Simulation summary

Mg2Hf3Zr2O12 [P-1] was studied in PBE, where its density equals 7.03 g/cm³, its energy above competing phases equals 31 meV/atom and its cohesive energy equals 7.05 eV/atom.